DFT results

With r²SCAN+rVV10, we obtain for Cr(CO)6 on hydroxylated α-cristobalite SiO2(101) with 4.9 Q3 silanols per nm² (coverage 0.61 per nm², intact) a surface deformation energy of 0.02 eV, an E_def(adsorbate) of 0.01 eV, an adsorbate-surface interaction energy relative to the deformed fragments of -0.58 eV and a nonlocal correlation contribution to the adsorption energy (dispersion) of -0.35 eV.